Compound & Symmetry & System & Theory & Mean atomic volume [Å³ per atom] \\
\hline
Mg2HgN2 & I4/mmm & - & DFT-PBEsol & 12.8 \\
CsK4H5 & C2/m & -1% biaxial strain in the (001) plane & DFT (LDA) & 21.8 \\
Ca$_{2}$InO$_{3}$Cl & P4/nmm, no. 129 & - & vdW-DF-C09 & 16.0 \\
Zn$_{4}$OTe$_{3}$ & P$\bar{4}$3m, no. 215 & - & optB88-vdW & 24.5 \\
ordered MgSe$_{0.4}$Te$_{0.6}$ & I$\bar{4}$m2, no. 119 & - & TM & 30.0 \\
NaSr2LaSe4 & P2/m & -0.5% biaxial strain in the (001) plane & vdW-DF & 31.1 \\
CuAu2Ag6Sn3 & C2/m & - & PET-OMAD-S (machine-learned potential) & 17.8 \\
AlGeSb & P-3m1 & - & DFT-r2SCAN & 27.8 \\